First-principles data

Compound, Symmetry, Theory, Remark, Net magnetic moment [μB/atom]
GeIr2O7, Pnma, r2SCAN+rVV10, the magnetic order is undecided, 0.05
CaHg2Cl6, P-31m, DFT-r2SCAN, -, 0.00
PtWSe4, P312, rev-vdW-DF2, -, 0.00
Nb3V2Ge, C2/m, DFT-r2SCAN, the magnetic order is undecided, 0.00
Al3C, P3, DFT-r2SCAN, -, 0.00
Mn3PdF8, R-3, r2SCAN+U, -, 1.08
Cr4AlC3, P63/mmc, DFT-r2SCAN, -, 0.00
ZnVN2, I-42d, DFT-r2SCAN, -, 0.25
LiCoRuO4, P4122, r2SCAN+U, -, 0.00
Ba5Ir2O10, C2221, DFT-r2SCAN, -, 0.00
AgInO(AsO4), P21/c, r2SCAN+rVV10, -, 0.00
Ca3ScAlSb4, P-4m2, DFT-r2SCAN, -, 0.00